DFT results

CaZn3Fe8O16 [C2], (100) surface by r2SCAN+U -> ionization potential (IP) 4.8 eV
orthorhombic Mn2VS4 [Cmmm] by r2SCAN+rVV10 -> density ρ 3.89 g/cc, ΔE vs. competing phases 20 meV/atom, atomization energy per atom 4.53 eV per atom, DOS at EF 0.19 per eV per atom